First-principles data

Compound & Space group & Functional & ∂E$_g$/∂p [meV/GPa] & Calculated dE_g/d ln V [eV] & Calculated dE_g^dir/d ln V [eV] & Volume scaling exponent of the magnetic moment & Bulk modulus [GPa] \\
\hline
Ca$_2$Mn$_2$Si$_4$O$_{11}$(OH)$_4$·2H$_2$O & C2 & r2SCAN+U & -18.9 & 1.44 & 1.48 & 0.11 & 76.2 \\
Sr$_2$NiWO$_6$ (strontium nickel tungstate) & C2/m & r2SCAN+U & -13.4 & 2.08 & 2.25 & -0.02 & 155 \\